At the PBEsol level, cubic LaAlO3 [Pm-3m] (+2.4% biaxial strain in the (001) plane) shows a mass per unit volume of 6.421 g/cm³, an average distance from each atom to its closest neighbor of 2.050 Å, a shortest bond length from O to its first coordination sphere of 1.855 Å, a longest center-to-vertex distance in the O coordination polyhedron of 1.931 Å and an ε$_⊥$ (normal to the (001) plane) of -1.638 %. Experiment gives unstrained LaAlO3 (rhombohedral perovskite, R-3c) a density of 6.51 g/cm³. According to PBE, Pb2HfTiO6 [Amm2] has a mass per unit volume of 8.793 g/cm³, an average distance from each atom to its closest neighbor of 2.046 Å, a unit-cell parameter a of 4.045 Å and a unit-cell parameter c of 8.553 Å.